DFT results

| formula | space group | case | experimental value | theory | remark | result |
|---|---|---|---|---|---|---|
| CaPdMn | Imma | - | - | r2SCAN meta-GGA | not the ground state | calculated bandgap 0.0 eV |
| cubic RuW2Ta | No. 225 | - | - | DFT (PBEsol) | - | DOS near EF (about ±0.2 eV) 0.851 states/eV per atom; mean Fermi velocity ⟨vF⟩ 3.858 10⁵ m/s; G_Hill 117.8 GPa; polycrystalline Young's modulus (Hill) 311.4 GPa; second-order elastic constant C11 437.1 GPa; second-order elastic constant C12 218.7 GPa |
| Cu2In2SSe3 | P1 | - | - | PET-OMat-S+D3(BJ) (machine-learned potential) | - | wavenumber of the lowest-lying optical phonon at the Brillouin zone centre (negative if imaginary) 35.78 cm⁻¹ |
| hexagonal GaFe6Ge2 | No. 189 | - | - | DFT (PBEsol) | - | transverse acoustic velocity vT in polycrystalline form 2.179 km/s; θD from elastic constants 321.6 K |
| trigonal MoWTa2N4 | No. 156 | at 2 GPa | - | DFT (PBEsol) | - | DOS near EF (about ±0.2 eV) 0.297 states/eV per atom |
| cubic Ga12W | No. 204 | - | - | HSE06 hybrid DFT | - | calculated bandgap 0.0 eV |
| rhombohedral MoZrCN | No. 160 | - | - | DFT-LDA | doubtful: it includes the strain energy of another functional's geometry | formation energy -1.0 eV/atom |
| HfMo2CrN4 | P3m1 | - | - | r2SCAN meta-GGA | - | net magnetization 0.3 μB/atom |
| B2 PdAl | Pm-3m | - | - | LAK | - | DOS near EF (about ±0.2 eV) 0.309 states/eV per atom; mean Fermi velocity ⟨vF⟩ 10.84 10⁵ m/s |
| rhombohedral Al2InLaO6 | No. 155 | - | - | r2SCAN meta-GGA | - | effective mass of electrons 0.38 m₀ |
| orthorhombic AlPt2Ca2 | No. 71 | under uniaxial strain of +1.5% in the [001] direction | - | BLYP | - | volume 23 Å3/atom |
| Pt2PbGa2 | P63/mmc | - | - | DFT (PBEsol) | - | DOS near EF (about ±0.2 eV) 0.353 states/eV per atom |
| InGaAl3Sb5 | R3m | -1.5% biaxial strain in the (0001) plane | - | HSE06 hybrid DFT | - | lattice constant a 4.348 Å; lattice constant c 54.44 Å; theoretical density 4.886 g/cm^3; nearest-neighbor distance averaged over all atoms 2.669 Å; shortest center-to-vertex distance in the In coordination polyhedron 2.745 Å; largest In–ligand distance in the first coordination shell 2.817 Å |
| hexagonal Ga4TaZr | No. 191 | - | - | DFT (PBEsol) | without LO-TO splitting | top zone-centre optical mode 219 cm⁻¹ |
| Y3InN | Pm-3m | - | - | SevenNet-l3i5 (machine-learned potential) | - | bulk modulus K 80 GPa |
| cubic CoIrScSi | No. 216 | - | - | PET-OMat-S (machine-learned potential) | - | volume 14 Å3/atom |
| tetragonal NiPt5 | No. 123 | magnetic moments reversed on every other (001) plane | - | DFT (PBEsol) | - | DOS near EF (about ±0.4 eV) 1.485 states/eV per atom; maximum spin magnetic moment on a single atom 0.622 Bohr magnetons |
| Fe4Co2PdNi | P4mm | at 4 GPa | - | DFT-LDA | - | net magnetization 1.9 μB/atom |
| tetragonal ReW3O12 | No. 107 | - | - | SCAN | - | DOS near EF (about ±0.4 eV) 0.150 states/eV per atom |
| triclinic CaGe2O5 | - | - | - | DFT (PBEsol) | - | effective mass of electrons 0.34 m₀ |
| TaAg5Zn4 | P4/mmm | - | - | DFT-LDA | - | DOS near EF (about ±0.2 eV) 0.384 states/eV per atom |
| orthorhombic Co3MoW2 | No. 25 | - | - | DFT (PBEsol) | - | volume 13 Å3/atom |
| monoclinic PdHBr6 | No. 12 | - | - | HSE06+D3(BJ) | - | DOS near EF (about ±0.2 eV) 0.360 states/eV per atom |
| rhombohedral Y2SeH4 | No. 166 | - | - | r2SCANh | - | calculated bandgap 2.1 eV |
| monoclinic SnIBr2 | No. 12 | -2% (001) biaxial strain | - | HSE06+D3 | - | largest Br–ligand distance in the first coordination shell 2.468 Å |
| tetragonal GaCuSiTe4 | No. 82 | - | - | DD-RSH-CAM | - | calculated bandgap 1.8 eV |
| C4H6O2S2 | P-1 | - | - | rVV10 | - | calculated bandgap 2.2 eV |
| tetragonal sodium hexafluorotantalate | No. 132 | - | - | HSE06+BSE | - | binding energy of the lowest zero-momentum exciton 3.896 eV; E_opt (first bright exciton) 5.823 eV; n(589 nm) with excitonic effects 1.528 |
| orthorhombic copper barium tin sulfide | No. 23 | at 4 GPa | BaCu2SnS4 (trigonal, P31) at ambient pressure: density = 4.582 g/cm³ (calculated from X-ray cell) | HSE06 hybrid DFT | - | lattice constant a 6.314 Å; b-axis length 7.078 Å; lattice constant c 7.877 Å; theoretical density 4.824 g/cm^3; nearest-neighbor distance averaged over all atoms 2.342 Å; shortest center-to-vertex distance in the Ba coordination polyhedron 3.147 Å |
| orthorhombic silicon(IV) selenide | No. 72 | under uniaxial strain of +1.5% in the [100] direction | - | HSE06+D3 | - | largest Si–ligand distance in the first coordination shell 2.275 Å |
| monoclinic C10H2I2O2S2 | No. 15 | - | - | r2SCAN+D3(BJ) | doubtful | effective mass of electrons 3.84 m₀ |
| orthorhombic ordered Ga0.2Al0.8N | No. 44 | - | - | PET-OMAD-S (machine-learned potential) | - | volume 11 Å3/atom |